Simulation summary

r²SCAN+rVV10 run on ZrO2:In (Pca2₁, 6.25% cation-site substitution, 1.56% of O sites vacant for charge balance), ε_biax = +2%, (111) film, one Zr30In2O63 SQS, monodomain, axes: 1 long, 3 along P (P = 0 in fluorite) (remark: not checked against measurements) finished: C11 = 286 GPa, C22 = 359 GPa, C33 = 364 GPa, C23 = 115 GPa, C13 = 81 GPa, C12 = 104 GPa